Simulation summary

Formula	Symmetry	Case	Method	Result
KNa₂Cl₃ (potassium sodium chloride)	Immm, no. 71	-	SevenNet-l3i5 (machine-learned potential)	lowest optical phonon frequency at Γ (imaginary shown as negative) 63.34 1/cm
CoTe	Cmcm	-	WC	DOS within ~0.4 eV of EF 0.840 states/eV per atom
rhombohedral Sb	R-3m	+1% uniaxial strain along [11-20]	MS2	strain energy Es 0.529 meV atom⁻¹; uniaxial stress (+ tensile, − compressive) 0.569 GPa
HfGe₄SiN₈	R3m, no. 160	-	PET-OMAD-S (machine-learned potential)	elastic stiffness c44 103.8 GPa; Hill-averaged Poisson ratio 0.277; longitudinal wave speed cL in a polycrystal 7.624 km s⁻¹; aggregate shear-wave velocity VS 4.234 km s⁻¹; Debye temperature from elastic wave velocities 645.5 K